Simulation summary

Crystal; Space group; Functional; Net moment [μB/atom]
ZnAuF3; Pmmm; DFT (r2SCAN); 0.00